Calculated properties

compound & theory & interface energy [J/m²] \\
\hline
Sc5Si3/Si(100) Schottky contact, with segregated C & DFT (r2SCAN) & 0.69 \\